Calculated properties

formula; space group; system; method; remark; result
gaseous ZnH(OiPr); -; name: hydrido(isopropoxo)zinc; binary-encounter-Bethe (BEB) theory on Hartree-Fock orbitals with an ωB97M-V threshold; not checked against measurements; "Maxwellian EII rate coefficient at kT_e = 2 eV 2.3e-16 m³/s; Maxwellian EII rate coefficient at kT_e = 3 eV 2e-15 m³/s; Maxwellian EII rate coefficient at kT_e = 5 eV 1.4e-14 m³/s"
SrO; Fm-3m; cleavage on the (210) plane, cut between atomic planes 1.15 Å apart, with Sr and O outermost on both sides; PBEsol on rescaled r²SCAN geometries; "not checked against measurements; may depend on the slab's thickness"; relaxed cleavage energy (sum over both faces, 1×1 cell) 1.829 J/m²